Computed values

DFT (r2SCAN) predicts that a neutral missing O atom in ScSnO2 in #166 (O-rich conditions) has a defect formation enthalpy ΔHf of 4.97 eV.
DFT (r2SCAN) predicts that Li2Ca6Tl in #189 has a density of 2.35 g/cm3, an energy above the convex hull of competing phases of 48 meV/atom, a cohesive energy of 2.09 eV atom⁻¹ and a N(EF) of 0.76 per eV per atom.
r2SCANh gives NaInSn2 in #19 a computed band gap of 0.71 eV.
DFT (r2SCAN) predicts that antiperovskite Co3ZnN has a maximum on-site magnetic moment of 1.19 μB, a saturation magnetic polarisation Js of 0.81 T, an abs(P(EF)) of 35 % and a min(E_non-FM) − EFM of 43 meV per magnetic atom.